Simulation summary

amorphous SiO2 with one added Au atom (averaged over the lowest-energy site in each cell) was studied in DFT (r2SCAN) (remark: not checked against measurements; a learned potential made the glass), where its transition level ε(+1/0) measured from the VBM equals 3.23 eV and its transition level ε(0/-1) measured from the VBM equals 3.93 eV.
the gas-phase abstraction Ru(chd)(CO)3 + Br → Ru(cyclo[CH2CHCHCHCHCH])(CO)3 + HBr (chd: 1,3-cyclohexadiene) was studied in ωB97M-V//ωB97X-D3(BJ) (remark: this method missed its lab check on transition metals' reaction enthalpies), where its molar reaction enthalpy Δ_rH at T = 298 K equals 6.9 kJ mol⁻¹, its reaction Gibbs free energy (T = 100 °C, p = 1 bar) equals -10.0 kJ mol⁻¹, its reaction Gibbs free energy (T = 200 °C, p = 1 bar) equals -14.6 kJ mol⁻¹, its reaction Gibbs free energy (T = 300 °C, p = 1 bar) equals -19.3 kJ mol⁻¹ and its reaction Gibbs free energy (T = 400 °C, p = 1 bar) equals -24.1 kJ mol⁻¹.
Within G0W0@ωB97X-D3(BJ)//ωB97X-D3(BJ), gaseous TiCl4(CO) (name: carbonyltetrachlorotitanium) (remark: not checked against measurements) is found to have an ionization energy of occupied level 7, counted from the highest, degenerate levels grouped of 15.8 eV, an ionization energy of occupied level 8, counted from the highest, degenerate levels grouped of 17.6 eV, an ionization energy of occupied level 9, counted from the highest, degenerate levels grouped of 20.5 eV, an ionization energy of occupied level 10, counted from the highest, degenerate levels grouped of 25.0 eV, an ionization energy of occupied level 11, counted from the highest, degenerate levels grouped of 25.5 eV and an ionization energy of occupied level 12, counted from the highest, degenerate levels grouped of 36.6 eV.
The reaction Zr-O + NH3 → Zr-NH2 + H-O of one molecule with one Zr-O bond in amorphous ZrSiO4 (lowest found in a search over such bonds) was studied in r2SCAN on r2SCAN+rVV10 geometries (remark: the same calculation in r2SCAN+rVV10 missed its lab check on reaction energies; a learned potential made the glass; the search is unsure in glasses with a metal; the attacked bond doesn't fully break), where its ΔE_r with respect to the isolated gas molecule and the empty glass host (exothermic if < 0) equals -0.47 eV.
Within DFT (r2SCAN), a Ga atom (bonded to 4 O; 3.33 Å from the defect) at interstitial H (charge -1; as a hydroxyl; nearest metals Ga at 2.4 Å, Ga at 2.5 Å, In at 2.5 Å, Ga at 3.3 Å and Ga at 3.5 Å) in amorphous multicomponent oxide with In, Ga and Zn cations in a mole ratio of 1:4:1 (remark: such values missed their lab check; a learned potential made the glass; the structure isn't a minimum in HSE06; metals trap two of the electrons, and in HSE06 such forms are almost never as stable as charge +1; includes a lasting rearrangement of the glass) is found to have a ⁷¹Ga quadrupole coupling C_Q (eQV_zz/h) of 19.4 MHz and an electric-field-gradient (EFG) asymmetry η of 0.88.
An O atom (bonded to 2 Ga and 1 Zn at 1.82 to 2.02 Å) in amorphous Ga-Zn oxide (Ga:Zn = 1:2) (defect-free, quenched sample 7) was studied in DFT (r2SCAN) (remark: such values missed their lab check; a learned potential made the glass), where its nuclear quadrupole coupling constant C_Q of ¹⁷O equals 5.39 MHz and its electric-field-gradient (EFG) asymmetry η equals 0.51.
An N atom (bonded to 4 Ti at 1.91 to 2.35 Å and 1 La at 2.35 Å; bonded to the added La; 0.3 Å into the electrode from the electrode's outer plane) at La on Ti's site (0.6 Å outside the electrode's outer plane) in a stack of stack of ZrO2 (monoclinic, (010) orientation) between TiN(001) electrodes with its oxygen content raised by 5.5 atoms/nm² was studied in r2SCAN ΔSCF (remark: atoms' shifts narrowly missed their lab check; one small model of the interface), where its N 1s CEBE (zero at E_F, scale calibrated to one measured line) equals 395.85 eV and its N 1s core-level shift relative to the mean binding energy inside the defect-free electrode equals -1.33 eV.
a tetragonal PbTiO3(001) thin film (space group P4mm) with iridium (001) top and bottom electrodes shorted together (16 cation layers, TiO2 below, PbO above, fcc Ir lattice-matched to the film, abrupt interfaces, monodomain, polarization oriented toward the top interface, numbering from the bottom interface (P points away from it)) was studied in r2SCAN+rVV10 (remark: not checked against measurements), where its PDOS of cation plane 1 at the Fermi level equals 0.095 per eV per cation, its PDOS of cation plane 2 at the Fermi level equals 0.0031 per eV per cation, its PDOS of cation plane 3 at the Fermi level equals 0.0013 per eV per cation, its PDOS of cation plane 4 at the Fermi level equals 0.00012 per eV per cation, its PDOS of cation plane 5 at the Fermi level equals 3.8e-05 per eV per cation and its PDOS of cation plane 6 at the Fermi level equals 6.3e-06 per eV per cation.
Within optB88-vdW//rev-vdW-DF2, the reaction Al(N(CH3)2)3* → Al(N(CH3)2)2* + N(CH3)2* on Al-terminated θ-CuAl2(001) precovered with 15.9 Al per nm² (periodic surface cell of 1.83 square nanometres) (remark: the same calculation in rev-vdW-DF2 missed its lab check on clean surfaces' barriers; an adsorbed state may be short-lived; the surface itself rearranges) is found to have an activation energy from the adsorbed reactant of 0.73 eV.
Within rev-vdW-DF2//r2SCAN+rVV10, the reaction Cu(Me2amd)2* + 2 H* (on O) → Cu vacancy holding 2 H + Cu(Me2amd)2(g) (Me2amd = N,N'-dimethylacetamidinate) at a top Cu atom (originally bonded to 3 O) on bare CuO(111) surface (in-plane supercell area: 1.39 nm2) (remark: not checked against measurements; a state may be metastable; another spin state is close in energy; crowded by its periodic images; its electronic state is in doubt; r2SCAN+rVV10 distorts this crystal's cell) is found to have an energy cost of releasing the etch product from the surface into the gas phase of 2.77 eV.
rutile GeO2 (P42/mnm) with Sn on 6.25% of the Ge sites (2.2×10²¹ cm⁻³) (periodic array of neutral dopants, at the undoped r2SCAN lattice, no spin-orbit coupling) was studied in LAK on r2SCAN geometries (remark: not checked against measurements), where its conduction band velocity renormalization v/v_undoped at the nominal Fermi level for one electron per dopant (corrected for Brillouin-zone folding) equals 1, its unfolded conduction band (CB) weight at the Fermi level for an electron density equal to the dopant density equals 98 %, its Sn-derived fraction of the conduction band (CB) at the nominal Fermi level for one electron per impurity equals 2.2 % and its wavefunction weight of the undoped conduction band on the replaced atom, at the nominal Fermi level for one electron per impurity atom equals 3.4 %.
Within r2SCAN+rVV10, antipolar o-Hf0.5Zr0.5O2 (Pbca) (+1% biaxial strain relative to the polar phase's (101) plane, lowest-energy orientation for this phase, one Hf16Zr16O64 SQS cell) is found to have an effective coordination number around Hf of 6.9, an average first-shell bond length of Hf of 2.144 angstrom, an effective coordination number around Zr of 6.8, an average first-shell bond length of Zr of 2.156 angstrom, an effective coordination number around O of 3.5 and an average first-shell bond length of O of 2.148 angstrom.
Within optB86b-vdW on r2SCAN geometries, vacancy-mediated titanium diffusion in ruthenium aluminide (RuAl) (Pm-3m) (initial configuration Ti on Ru site plus V(Ru), ground-state pair has Ti shifted to the Al site) (remark: the same calculation in r2SCAN missed its lab check; an upper bound) is found to have an extrinsic diffusion activation energy (fixed vacancy concentration) of 1.93 eV.
Within DFT (r2SCAN), a Ga atom (bonded to 6 O; 3.93 Å from the defect) at an O vacancy with one H 2.5 Å away (charge -1; as H on metal; the missing O was bonded to 1 Ga and 2 Zn; the metals nearest to the vacant site are Ga at 1.6 Å, Zn at 1.7 Å, Zn at 2.2 Å, Ga at 2.9 Å and Ga at 3.3 Å) in amorphous Ga-Zn mixed oxide with a molar Ga-to-Zn ratio of 1:1 (remark: not checked against measurements; a learned potential made the glass; metals trap two of the electrons; without the cell's charged background, about 0.2 eV higher per unit of positive charge; with the core hole its sign may differ) is found to have an initial-state Ga 1s binding energy relative to the average for gallium in the defect-free film of -0.06 eV and an initial-state Ga 1s core-level shift (CLS) from the same atom's binding energy in the pristine structure of -0.10 eV.
initially bare GaAs(110), after adsorbing 13.3 F per nm² (1.35 nm² cell) was studied in HSE06//r2SCAN+rVV10 (remark: a rebuilt layer, which a real surface needn't reach; r2SCAN+rVV10 missed its lab check on level shifts), where its valence band maximum of the slab's upper half relative to vacuum equals -7.33 eV and its E_LUMO − E_vac for the upper half of the slab equals -5.63 eV.
An ordered monolayer of the sulfonic acid C12H26O3S (R-SO3H → RSO3* + H*, R = dodecyl, H* on a surface anion) on bare Ga2O3(010) in its β phase (coverage 4.37 molecules nm⁻², 3 per surface cell) was studied in BEEF-vdW on rev-vdW-DF2 geometries (remark: not checked against measurements; the uncoated surface has a lower, rebuilt form), where its average reaction energy per adsorbate (uncoated surface and gas as reference, negative = favourable) equals -3.03 eV.
One He atom in amorphous WO3 was studied in transition-state theory on rev-vdW-DF2 on r2SCAN+rVV10 geometries (remark: not checked against measurements; a learned potential made the glass; its cells are open ones, with large voids; may be far too high, as there is hardly a barrier; uncertain by an order of magnitude or more; a real film may be far more permeable; in some cells the top is approximate, as no saddle converged, or the barrier is only a lower bound for its path, or a lower path may be missing), where its common logarithm of the infinite-dilution permeability in mol m⁻¹ s⁻¹ Pa⁻¹ at T = 25 °C (median of 3 supercells) equals -11.7, its common logarithm of the infinite-dilution permeability in mol m⁻¹ s⁻¹ Pa⁻¹ at T = 200 °C (median of 3 supercells) equals -11.8 and its common logarithm of the infinite-dilution permeability in mol m⁻¹ s⁻¹ Pa⁻¹ at T = 400 °C (median of 3 supercells) equals -11.7.
Within DFT (r2SCAN), P63mc 4H-SiC with 2.78% S occupancy of the Si sublattice (1.3×10²¹ cm⁻³) (periodic array of neutral dopants, site beside 4 C (hexagonal), at the undoped r2SCAN lattice, site symmetry m) (remark: not checked against measurements; another form is close in energy, and other methods may prefer it) is found to have a Δc/c upon cell relaxation of -0.016 %, a lattice strain ε_⊥c for an unconstrained cell of 0.176 %, a linear lattice dilation per unit dopant density of 0.83 Å^3 and a theoretical E_g(strained) − E_g(unstrained) for the dopant-induced lattice strain alone of 0.010 eV.
Within DFT (r2SCAN), Sn migration along the Σ9 (221)[1-10] symmetrical tilt grain boundary in fcc Rh (remark: this method missed its lab check) is found to have a sum of migration energy along [1-10] and any defect formation energy of 2.04 eV, a sum of migration energy along [11-4] and any defect formation energy of 2.34 eV, a change in diffusion activation energy from bulk to boundary (direction of lowest activation energy) of -1.38 eV and an activation energy in the easiest direction minus the bulk value, plus the segregation energy of -1.63 eV.
Within one-shot HSE06 on r2SCAN+rVV10 orbitals and geometries, the 6-cation-layer rutile (P42/mnm) GeO2(101) slab in vacuum (2×1 cell, on both faces each of 1 O replaced by 2 F, 46 Å² cell) (remark: not checked against measurements) is found to have a surface energy σ (mean of both faces, relative to the crystal and free HF and H2O at 0 K) of 1.05 J m⁻², a relative energy with respect to bulk rutile (P42/mnm) and isolated HF and H2O molecules at 0 K of 253.1 meV per cation, a reaction energy relative to the bare film per O replaced by 2 F, consuming HF and releasing H2O (negative if favorable) of -1.595 eV and an ionisation energy change ΔIE from the bare film (bulk band-edge reference, two-face average) of 1.52 eV.
The Pt_Si defect in silicon carbodiimide nitride (Si2CN4) (Aea2) was studied in DD-RSH-CAM (remark: spin-orbit coupling matters here, and is left out; less sure for a partly filled d or f shell), where its transition level ε(+1/0) measured from the VBM equals 1.35 eV, its transition level ε(+1/0) measured down from the CBM equals 6.11 eV, its transition level ε(0/-1) measured from the VBM equals 2.75 eV, its transition level ε(0/-1) measured down from the CBM equals 4.70 eV, its transition level ε(-1/-2) measured from the VBM equals 4.14 eV and its transition level ε(-1/-2) measured down from the CBM equals 3.32 eV.
the aqueous reaction between HF and Si(OH)3-CH2SiH3 (a cluster analogue of SiC or SiCO) that breaks the Si–C linkage (dissociative mechanism, 6 additional explicit waters, etchant concentration 1 mol/L) was studied in ωB97M-V/SMD//B3LYP-D4 (remark: this method missed its lab check; no saddle was found, so a constrained structure stands in for it), where its TS3 free energy relative to infinitely separated reactants (Si–F bond-forming step with 2 H transfers, T = 25 °C) equals 146.8 kJ mol⁻¹.
Within r2SCAN+rVV10, the etch step (*O)Si(OH)3 + H2O(g) + H2O(g) → *OH + H2O(g) + Si(OH)4(g) (H2O breaking the last Si-O back bond, with a second H2O as the proton's relay; once the site has reacted with 2 H2O) on α-quartz SiO2(10-10) with 7.6 vicinal silanols per 100 Å² (lateral cell size: 1.31 nm²) is found to have a HOMO level of the slab before the etch step (E_vac = 0) of -8.03 eV and a lowest unoccupied level of the slab relative to the vacuum level before reaction of -1.66 eV.
An In atom (bonded to 4 O; to 5 O without the defect; 2.29 Å from the defect) at an O vacancy (charge 0; the missing O was bonded to 2 In and 1 Ga; nearest metals In at 1.6 Å, Ga at 1.6 Å, In at 2.3 Å, In at 3.2 Å and Ga at 3.5 Å) in amorphous In-Ga mixed oxide with a molar In-to-Ga ratio of 3:1 was studied in DFT (r2SCAN) (remark: not checked against measurements; a learned potential made the glass; with the core hole its sign may differ), where its initial-state In 1s binding energy relative to the average for indium in the defect-free film equals 0.70 eV and its initial-state In 1s core-level shift (CLS) from the same atom's binding energy in the pristine structure equals 0.42 eV.